Crystal, System, Method, Remark, Mean phonon-defect scattering rate (2 THz) [ns⁻¹], Mean phonon-defect scattering rate (3 THz) [ns⁻¹], Mean phonon-defect scattering rate (4 THz) [ns⁻¹], Mean phonon-defect scattering rate (6 THz) [ns⁻¹], Mean phonon-defect scattering rate (8 THz) [ns⁻¹], Mean phonon-defect scattering rate (12 THz) [ns⁻¹]
4H-SiC, "carbon-site antimony, 4H phase, C h-site, charge state 0, spin moment 1 μB per defect, defect density 1e20 cm^-3", r2SCAN + T-matrix and Boltzmann transport, this method missed its lab check; leaves out scattering by the defect's spin or reorientation, 2.0, 28, 620, 79, 100, 110